When Cl at an interstitial site (Clᵢ) in diamond cubic Si (charge 0, spin 1/2, about C2 symmetry, nucleus: Si with 4 Si at 2.35 to 2.36 Å, 4.46 Å from the atom with the most spin, mean of 2 alike) is calculated with DD-PBE0 on HSE06 geometries (remark: the cell is far too small for this state; sensitive to the k-mesh; rough, as it's sensitive to the k-mesh; the isotropic part lacks core polarization), the isotropic ²⁹Si hyperfine coupling a is -14.1 MHz and the axial ²⁹Si hyperfine coupling b (A∥ = a + 2b) is -0.31 MHz.
When C-site N complexed with antisite C on the Si sublattice (NC–CSi) in 3C-SiC (3C polytype, charge 0, spin 1/2, about C3v symmetry, nucleus: Si with 4 C at 1.87 to 1.94 Å, 3.05 Å from the atom with the most spin, mean of 6 alike) is calculated with PBEsol on HSE06 geometries (remark: the isotropic part lacks core polarization), the isotropic ²⁹Si hyperfine coupling a is -6.47 MHz and the axial ²⁹Si hyperfine coupling b (A∥ = a + 2b) is -1.55 MHz.
We ran r2SCAN on HSE06 geometries on Si-site Ti complexed with Si-site C (TiSi–CSi) in beta-Si₃N₄ (charge -1, spin 1/2, about Cs symmetry, nucleus: Si with 4 N at 1.68 to 1.76 Å, 3.01 Å from the atom with the most spin, mean of 2 alike) (remark: the isotropic part lacks core polarization) and found that its isotropic ²⁹Si hyperfine coupling a is -11.4 MHz and its axial ²⁹Si hyperfine coupling b (A∥ = a + 2b) is 0.49 MHz.
We ran r2SCAN on HSE06 geometries on Si-site Sn complexed with Si-site Hf (SnSi–HfSi) in α-quartz SiO₂ [P3₂21, no. 154] (charge +1, spin 1/2, about C1 symmetry, nucleus: Si with 4 O at 1.61 to 1.62 Å, 4.74 Å from the atom with the most spin) (remark: the isotropic part lacks core polarization) and found that its isotropic ²⁹Si hyperfine coupling a is 0.74 MHz and its axial ²⁹Si hyperfine coupling b (A∥ = a + 2b) is -0.09 MHz.
When a Si vacancy defect complexed with Ge-site Sn (VSi–SnGe) in zinc-blende SiGe (an ordered alloy, charge +1, spin 1/2, about Cs symmetry, nucleus: Si with 4 Ge at 2.39 to 2.40 Å, 2.4 Å from the atom with the most spin, mean of 2 alike) is calculated with r2SCAN on HSE06 geometries (remark: sensitive to the k-mesh; the isotropic part lacks core polarization), the isotropic ²⁹Si hyperfine coupling a is -8.44 MHz and the axial ²⁹Si hyperfine coupling b (A∥ = a + 2b) is -3.90 MHz.